{"compound": "Zr₂CrWTa₄C₈", "space_group": "P1̄, triclinic", "system": "-1.5% biaxial strain in the (001) plane", "method": "DFT-PBEsol", "volume [Å^3/atom]": 10.8}
{"compound": "TiSn₃O₈", "space_group": "Immm, orthorhombic", "system": "-1% biaxial strain in the (001) plane", "method": "DFT-r2SCAN", "CBM effective mass [m0]": 1.26}
{"compound": "Sc₉Al₃O₂", "space_group": "P3̄m1, trigonal", "system": "-3.6% uniaxial strain along [11-20]", "method": "DFT-r2SCAN", "mean transverse normal strain [%]": 0.862}
{"compound": "InAl₅P₂As₄", "space_group": "P3m1, trigonal", "system": "-1% biaxial strain in the (0001) plane", "method": "DFT-r2SCAN", "CBM effective mass [m0]": 0.34}
{"compound": "NbW₃S₇Se", "space_group": "P3m1, trigonal", "method": "optB88-vdW", "DOS within ~0.4 eV of EF [states/eV per atom]": 0.210}
{"compound": "Sn₄Ge₂Se₃Te₃", "space_group": "P2/m, monoclinic", "method": "PET-OMat-S (machine-learned potential)", "enthalpy of formation [eV per atom]": -0.28}
{"compound": "PtPdCdIn", "space_group": "Pmmm, orthorhombic", "method": "PET-OMAD-S (machine-learned potential)", "enthalpy of formation [eV per atom]": -0.43}
{"compound": "TaWMo₂Co₁₂", "space_group": "P6̄m2, hexagonal", "system": "-1% biaxial strain in the (0001) plane", "method": "DFT-PBEsol", "net spin moment [μB per atom]": 0.14}
{"compound": "Ti3IrPdIn3", "space_group": "P-6", "method": "DFT-r2SCAN", "volume [Å^3/atom]": 18.0}
{"compound": "PuGe2", "space_group": "C2/c", "system": "+0.75% uniaxial strain along [001]", "lab value": "unstrained PuGe2 (ThSi2 type, I41/amd): density 10.98 g/cm³ (Ge-rich, X-ray density)", "method": "DFT-PBEsol", "remark": "doubtful: the cells may differ in a second way, such as a distortion that only some of them made, so their differences needn't come from the stated change", "a-axis length [Å]": 5.599, "lattice parameter b [Å]": 5.596, "density [g/cm3]": 10.53, "average nearest-neighbor distance [Å]": 2.623, "minimum distance from Ge to its nearest neighbors [Å]": 2.426, "longest Ge bond length in the first coordination shell [Å]": 2.517}
{"compound": "NaLiPb2S3", "space_group": "Cm", "method": "DFT-PBEsol", "elastic Debye temperature θD [K]": 193.8}
{"compound": "Sr₂HgPAs", "space_group": "Cmc2₁, orthorhombic", "method": "DFT-PBEsol", "enthalpy of formation [eV per atom]": -0.91}
{"compound": "C₂Cl₄N₃As", "space_group": "Cmcm, orthorhombic", "system": "on the lattice of C2Cl4N3P", "method": "DFT (LDA)", "CBM effective mass [m0]": 1.29}
{"compound": "La₂Te₂S", "space_group": "R3̄m, rhombohedral", "system": "-3% biaxial strain in the (0001) plane", "method": "r²SCAN+D3(BJ)", "hole eff. mass (directional harmonic avg.) [m0]": 0.614, "strain-induced change in total energy [meV atom⁻¹]": 13.80, "average of the two in-plane principal stresses (tension taken as positive) [GPa]": -2.140}
{"compound": "TiOF", "space_group": "P4₁2₁2, tetragonal", "system": "on the lattice of VOF", "method": "DFT-HSE06", "calculated E_gap [eV]": 2.26}
{"compound": "W₂MoCo₃", "space_group": "Pmm2, orthorhombic", "system": "+2.4% biaxial strain in the (010) plane", "method": "PET-OMat-S (machine-learned potential)", "strain-induced change in total energy [meV atom⁻¹]": 7.861, "average of the two in-plane principal stresses (tension taken as positive) [GPa]": 3.705}
{"compound": "TaPt2Se3Te3", "space_group": "P3m1", "method": "r²SCAN+D3(BJ)", "enthalpy of formation [eV per atom]": -0.46}
{"compound": "RbFeZn₃F₉", "space_group": "P6̄c2, hexagonal", "method": "DFT-r2SCAN", "net spin moment [μB per atom]": 0.29}
{"compound": "Li2HgSiSSe3", "space_group": "P1", "system": "P1 order with 67% unlike pairs", "method": "PET-OMat-S (machine-learned potential)", "energy relative to the Cm ordering with 67% unlike pairs [meV atom⁻¹]": 1.933}
{"compound": "CClN", "space_group": "R3m, rhombohedral", "method": "DFT (LDA)", "CBM effective mass [m0]": 1.23}
{"compound": "LiNbO3-type LiTaO₃", "lab value": "band gap 4.7 eV", "method": "GW (G₀W₀@PBE)", "calculated E_gap [eV]": 5.28}
{"compound": "Nb₅Mo₄", "space_group": "P3̄m1, trigonal", "method": "PET-OMat-S (machine-learned potential)", "frequency of the lowest Γ-point optical mode (negative values denote imaginary frequencies) [cm⁻¹]": 120.6}
{"compound": "scheelite ScVO₄", "system": "+0.5% biaxial strain in the (001) plane", "method": "DFT-HSE06", "ε⊥ (normal to the (001) plane) [%]": -0.478}
{"compound": "Au₈In₃Sn", "space_group": "R3m, rhombohedral", "method": "HSE03", "calculated E_gap [eV]": 0.00}